Mg3Sn2ZnO6 in P4mm, at 4.5 GPa
functional: HSE06+D3
calculated lowest direct band-gap energy E_dir: 2.481 eV

21H-SiC, -3% biaxial strain parallel to (0001)
functional: DD-RSH-CAM
calculated lowest direct band-gap energy E_dir: 3.981 eV
measured: unstrained SiC (3C, F-43m): smallest direct gap 6.0 eV (298 K)